Simulation summary

RhAl in Pm-3m, Ge on Al's site at the antiphase boundary on (110), with a shift of 1/2[1-11], after sliding sideways from the ideal structure by PBEsol on r2SCAN geometries (remark: not checked against measurements) → segregation energy at the site closest to the fault plane (negative = bound) -0.893 eV
clean (110) surface of tungsten, surface W atom (bonded to 10 W, and to Mo and Cl of the adsorbate; 0.1 Å above the adsorbate-free surface's top heavy atom; one of 4 alike) beside the adsorbed product of the step MoCl4* → MoCl3* + Cl* (earlier: MoCl5 dissociates at its bond to Cl), coverage = 0.88/nm2 by r2SCAN+rVV10 (remark: the product may have lower forms) → shortest W–W bond length 2.65 Å, longest W-W bond distance 3.22 Å, W(surface)-Mo(adsorbate) bond distance 2.56 Å, W(surface)-Cl(adsorbate) bond distance 2.66 Å
amorphous In-Ga-Zn oxide (In:Ga:Zn = 2:2:1), O atom (bonded to 2 In and 1 Ga; 3.68 Å from the defect) at interstitial H (charge -1; as a hydroxyl; nearest metals In at 2.5 Å, In at 2.7 Å, Ga at 2.8 Å, In at 2.8 Å and In at 2.9 Å) by LAK on r2SCAN geometries (remark: such values missed their lab check; a learned potential made the glass; metals trap two of the electrons, and in HSE06 such forms are almost never as stable as charge +1) → electric quadrupole coupling constant C_Q of the O-17 nucleus 4.75 MHz
amorphous In-Ga-Zn-O (In:Ga:Zn = 2:1:2), O atom (bonded to 1 In, 1 Ga and 1 Zn; 1.57 Å from the defect) at interstitial H (charge -1; as a hydroxyl; nearest metals Zn at 2.3 Å, Ga at 2.5 Å, Ga at 2.5 Å, Zn at 2.6 Å and Zn at 2.8 Å) by r2SCAN meta-GGA (remark: such values missed their lab check; a learned potential made the glass; metals trap two of the electrons, and in HSE06 such forms are almost never as stable as charge +1) → electric quadrupole coupling constant C_Q of the O-17 nucleus -3.49 MHz, η (EFG) 0.69
amorphous In2O3 (a-In2O3), O atom (bonded to 4 In; 3.02 Å from the defect) at an O vacancy holding two H (charge 0; as two H on metals; the missing O was bonded to 4 In; nearest metals In at 2.1 Å, In at 2.4 Å, In at 2.7 Å, In at 2.8 Å and In at 3.5 Å) by HSE06 on r2SCAN geometries (remark: such values missed their lab check; a learned potential made the glass; includes a lasting rearrangement of the glass) → electric quadrupole coupling constant C_Q of the O-17 nucleus 1.84 MHz
non-crystalline Al2SiO5, one H2 molecule, at the bottleneck of one simulation cell, within a ring of 4 Al, 4 Si and 8 O, centered 1.62 Å from the nearest atom of the unperturbed glass, shortest contact H···O 1.94 Å by PBE0-D3(BJ) on r2SCAN+rVV10 geometries (remark: not checked against measurements; a learned potential made the glass) → permeation energy barrier ΔE_perm (top of the easiest pathway through the glass, with the free gas as zero) 1.20 eV, overall diffusion barrier along the optimal minimum-energy path (MEP) through the glass, referenced to the lowest-energy site 1.35 eV
3C-SiC, interstitial Ni atom (Ni_i), electrically neutral, 1x10^20 defects/cc by r2SCAN + T-matrix and Boltzmann transport (remark: this method missed its lab check; may not be converged in the phonon mesh) → relative reduction in κph (300 K) 53 %, 300 K thermal resistivity rise due to defects 2.2 m K/kW
dissociative electron capture by gaseous TaHF2 to give TaF2⁻ and atomic hydrogen by r2SCAN-D4//ωB97X-D3(BJ) (remark: not checked against measurements; a ground state's spin is unsure) → 0 K thermochemical limit for the reaction 2.06 eV
SiO2/Si(111), Si dangling bond (backed by three Si, a centre of the Pb family) near the interface, 0.8 Å from interface 2 on the Si side by HSE06 hybrid DFT (remark: one site in one model; this method failed its lab check) → (+1/0) charge transition level above the Si VBM 0.09 eV, CTL (+1/0) depth below the Si CBM 1.03 eV, trap energy ET − EV for the +1/0 transition, with respect to the a-SiO2 valence band 3.74 eV, thermodynamic transition level (+1/0), energy below the conduction band minimum of amorphous SiO2 3.73 eV, (0/-1) charge transition level above the Si VBM 0.96 eV, CTL (0/-1) depth below the Si CBM 0.17 eV
CoSi2, B step (close-packed, with a triangular microfacet) on the (111) surface, fluorite structure, unreconstructed, terrace ending in a whole Si-Co-Si layer, one layer high, from the vicinal (553) surface with terraces 14.1 Å wide, lowest-energy edge termination in PBEsol at midway chemical potentials, whose least coordinated atom is Co with 6 neighbours, stoichiometric, mean over the Si atoms with 7 neighbours within 2.76 Å by GGA-PBEsol → outward relaxation perpendicular to the vicinal surface relative to the bulk-terminated position -0.04 Å, mean signed deviation of bond lengths from their bulk values -0.7 %
Cu native-oxide surrogate, Cu2O(100) with 5.6 bridging OH per square nanometer, reaction O-H* + WCl5 → O-WCl4* + HCl, in-plane cell area 1.43 nm² by rev-vdW-DF2//r2SCAN+rVV10 (remark: r2SCAN+rVV10 missed its lab check on barriers) → transition-state level, with the zero of energy at the separated reactants -1.15 eV
diamond cubic Si in Fd-3m, #227, N-Ge pair (N_i–Ge_Si), charge 0, spin 1/2, about Cs symmetry, nucleus: Si with 4 Si at 2.33 to 2.36 Å, 3.73 Å from the atom with the most spin, mean of 2 alike by PBEsol on HSE06 geometries → N↑ − N↓ in the atom's Voronoi cell 0.028 electrons
Pt2CuAl in P4/mmm, #123, geometry optimized at the r²SCAN level by r2SCAN+SOC + Boltzmann transport with a constant mean free path (remark: the same calculation in r2SCAN missed its lab check) → ordinary low-field Hall coefficient RH for B ∥ a at 295 K (negative for electrons) 3.63 ×10⁻¹⁰ m³/C, normal Hall coefficient at 295 K in a weak magnetic field parallel to c (negative for n-type conduction) 9.41 ×10⁻¹⁰ m³/C, orientation-averaged normal Hall coefficient at 295 K (low field, negative for n-type conduction) 5.56 ×10⁻¹⁰ m³/C
an isolated pair of neutral Ne and Zn atoms, lowest electronic state found, head-on collision, by centre-of-mass energy by scalar-relativistic LDA (remark: not checked against measurements) → classical turning point at 1000 eV 0.4173 Å, classical turning point at 3000 eV 0.2738 Å
nitrogen vacancy near the Al2O3/GaN(0001) interface, 6.1 Å into GaN from interface 2, N-polarity (000-1) face of GaN touching Al2O3, 4 bonds to Ga by TASK (remark: one site in one model; the same calculation in HSE06 missed its lab check) → E(+1/0) − EV, with EV of GaN 2.62 eV, E(0/-1) − EV, with EV of GaN 2.69 eV
Si4O5N2/Si(001), Si dangling bond (backed by three Si, a model of the Pb1 centre) near the interface, 1.0 Å into the Si from interface 2, total charge +1, reaction: Si-H + H in a bond of the channel → bare Si + H2 by HISS (remark: one path at one site in one model; the H2 is bound to the site; the same calculation in HSE06 missed its lab check) → transition state (TS) energy with the noninteracting neutral dangling bond, H2 gas molecule and Si valence-band-edge hole as the reference 0.37 eV, EFS relative to isolated DB⁰ + H2(g) + h⁺ at the Si VBM -0.21 eV